First-principles data

Within r2SCAN, Zr5As3S [P63/mcm] is found to have a 4d-projected electron count per Zr site in the occupied bands of 3.2, an E_F-referenced center of mass of the occupied Zr 4d partial DOS of -2.73 eV, a 4s-projected electron count per As site in the occupied bands of 1.5, an E_F-referenced center of mass of the occupied As 4s partial DOS of -12.02 eV, a 4p-projected electron count per As site in the occupied bands of 3.7 and an E_F-referenced center of mass of the occupied As 4p partial DOS of -4.14 eV. LiTl2U2S6 [C2/m] was studied in r²SCAN+rVV10, where its 6s-projected electron count per Tl site in the occupied bands equals 1.9, its E_F-referenced center of mass of the occupied Tl 6s partial DOS equals -4.82 eV, its 6p-projected electron count per Tl site in the occupied bands equals 0.9, its 6d-projected electron count per U site in the occupied bands equals 2.5, its 5f-projected electron count per U site in the occupied bands equals 2.8 and its E_F-referenced center of mass of the occupied U 5f partial DOS equals -1.42 eV. Within r²SCAN+rVV10, HgTl3K3Br8 [R-3m] is found to have a 3p-projected electron count per K site in the occupied bands of 6.0, an occupied K 3p band center relative to the valence band maximum of -12.27 eV, a 6s-projected electron count per Tl site in the occupied bands of 2.0, an occupied Tl 6s band center relative to the valence band maximum of -3.32 eV, a 6p-projected electron count per Tl site in the occupied bands of 0.8 and a 5d-projected electron count per Hg site in the occupied bands of 10. Within r2SCAN, GaCu2Sc3 [P4/mmm] is found to have a 3d-projected electron count per Sc site in the occupied bands of 1.9, an E_F-referenced center of mass of the occupied Sc 3d partial DOS of -1.92 eV, a 3d-projected electron count per Cu site in the occupied bands of 9.7, an E_F-referenced center of mass of the occupied Cu 3d partial DOS of -3.37 eV, a 4s-projected electron count per Ga site in the occupied bands of 1.2 and an E_F-referenced center of mass of the occupied Ga 4s partial DOS of -6.59 eV. Within r2SCAN, U3ScCs2O12 [R-3m] is found to have a 5f-projected electron count per U site in the occupied bands of 2.5, an E_F-referenced center of mass of the occupied U 5f partial DOS of -1.85 eV, a 2p-projected electron count per O site in the occupied bands of 4.6 and an E_F-referenced center of mass of the occupied O 2p partial DOS of -2.04 eV. PuCaCs2Cl6 [Fm-3m] was studied in r²SCAN+U, where its 3p-projected electron count per Cl site in the occupied bands equals 5.6 and its occupied Cl 3p band center relative to the valence band maximum equals -5.81 eV. PuRb2F7 [C2/c] was studied in r²SCAN+U, where its 4p-projected electron count per Rb site in the occupied bands equals 6.0, its occupied Rb 4p band center relative to the valence band maximum equals -6.87 eV, its 6d-projected electron count per Pu site in the occupied bands equals 1.2, its occupied Pu 6d band center relative to the valence band maximum equals -2.96 eV, its 5f-projected electron count per Pu site in the occupied bands equals 4.3 and its occupied Pu 5f band center relative to the valence band maximum equals -1.56 eV. Within r²SCAN+U, AlGaCoO4 [P4122] is found to have a 3d-projected electron count per Co site in the occupied bands of 7.2, an occupied Co 3d band center relative to the valence band maximum of -2.38 eV, a 4s-projected electron count per Ga site in the occupied bands of 0.5, an occupied Ga 4s band center relative to the valence band maximum of -6.38 eV, a 4p-projected electron count per Ga site in the occupied bands of 0.7 and an occupied Ga 4p band center relative to the valence band maximum of -4.44 eV. FeLi3HP2O8 [P-1] was studied in r²SCAN+U, where its 3d-projected electron count per Fe site in the occupied bands equals 6.2, its occupied Fe 3d band center relative to the valence band maximum equals -3.15 eV, its 1s-projected electron count per H site in the occupied bands equals 0.4, its occupied H 1s band center relative to the valence band maximum equals -9.38 eV, its 3p-projected electron count per P site in the occupied bands equals 1.1 and its occupied P 3p band center relative to the valence band maximum equals -6.86 eV. ZrLaSb [I4/mmm] was studied in r²SCAN+rVV10, where its 5s-projected electron count per Sb site in the occupied bands equals 1.4, its E_F-referenced center of mass of the occupied Sb 5s partial DOS equals -9.74 eV, its 5p-projected electron count per Sb site in the occupied bands equals 3.6 and its E_F-referenced center of mass of the occupied Sb 5p partial DOS equals -3.08 eV. Within r²SCAN+rVV10, Tl3K2RbI6 [C2/m] is found to have a 4p-projected electron count per Rb site in the occupied bands of 6.0, an occupied Rb 4p band center relative to the valence band maximum of -9.93 eV, a 3p-projected electron count per K site in the occupied bands of 6.0, an occupied K 3p band center relative to the valence band maximum of -12.87 eV, a 6s-projected electron count per Tl site in the occupied bands of 2.0 and an occupied Tl 6s band center relative to the valence band maximum of -3.72 eV. Within r2SCAN, Ba2RhPdIn4 [Amm2] is found to have a 5s-projected electron count per In site in the occupied bands of 1.3, an E_F-referenced center of mass of the occupied In 5s partial DOS of -5.55 eV, a 5p-projected electron count per In site in the occupied bands of 2.3 and an E_F-referenced center of mass of the occupied In 5p partial DOS of -2.46 eV.